Computed values

At the RPA@r2SCAN level, rhombohedral Zn2TiSnO6 (space group R3, rhombohedral) (remark: doubtful: it includes the strain energy of another functional's geometry) shows a mixing enthalpy with respect to R3c ZnTiO3 and R3c ZnSnO3 of 11.90 meV atom⁻¹.